{"formula": "Bi₂Te₂Se", "sg": "R-3m", "xc": "DFT (LDA)", "cell volume per atom [Å³ per atom]": 30.8}